Calculated properties

La2RhPdP2 [P-6m2, #187]
functional: r²SCAN
real dielectric function ε1(633 nm): 2.0
imaginary part of the relative permittivity at 633 nm: 12

La8P3Se5 [R-3m]
functional: r²SCAN+rVV10
real dielectric function ε1(633 nm): 2.6
imaginary part of the relative permittivity at 633 nm: 1.3

CoIr [I41/amd]
functional: r²SCAN
real dielectric function ε1(633 nm): -1.3
imaginary part of the relative permittivity at 633 nm: 36

PdCuGa [C2/m, #12]
functional: r²SCAN
real dielectric function ε1(633 nm): -6.0
imaginary part of the relative permittivity at 633 nm: 12